Calculated properties

[r²SCAN+rVV10] Ta2Be3Ge (space group P63/mmc), partner: sapphire(0001): interfacial adhesion work W_adh with α-alumina (0001) (DFT, r²SCAN+rVV10) = 2.60 J/m2, W_ad/W_coh on α-Al2O3(0001) (r2SCAN+rVV10) = 0.49
[r²SCAN+rVV10] Ta2Ni3Ge (space group P63/mmc), partner: sapphire(0001): interfacial adhesion work W_adh with α-alumina (0001) (DFT, r²SCAN+rVV10) = 2.45 J/m2, W_ad/W_coh on α-Al2O3(0001) (r2SCAN+rVV10) = 0.45
[r²SCAN+rVV10] Zr₃P (space group Cmcm): interfacial adhesion work W_adh with α-alumina (0001) (DFT, r²SCAN+rVV10) = 1.98 J/m2, excess energy of the interface with α-alumina(0001) at the r²SCAN+rVV10 level = 2.13 J/m2, W_ad/W_coh on α-Al2O3(0001) (r2SCAN+rVV10) = 0.50
[r²SCAN+rVV10] Hf₆BeGe₂ (space group P6̄2m), partner: sapphire(0001): interfacial adhesion work W_adh with α-alumina (0001) (DFT, r²SCAN+rVV10) = 2.22 J/m2, W_ad/W_coh on α-Al2O3(0001) (r2SCAN+rVV10) = 0.49
[r²SCAN+rVV10] Ta2Mn3Ge (space group P63/mmc), partner: sapphire(0001): interfacial adhesion work W_adh with α-alumina (0001) (DFT, r²SCAN+rVV10) = 3.67 J/m2
[r²SCAN+rVV10] TaMoC (space group Pnma), partner: sapphire(0001): interfacial adhesion work W_adh with α-alumina (0001) (DFT, r²SCAN+rVV10) = 2.02 J/m2, W_ad/W_coh on α-Al2O3(0001) (r2SCAN+rVV10) = 0.27, excess energy of the interface with α-alumina(0001) at the r²SCAN+rVV10 level = 3.86 J/m2
[r²SCAN+rVV10] Ta₂V₃Ge (space group P6₃/mmc), partner: sapphire(0001), face: (0 0 1): interfacial adhesion work W_adh with α-alumina (0001) (DFT, r²SCAN+rVV10) = 3.31 J/m2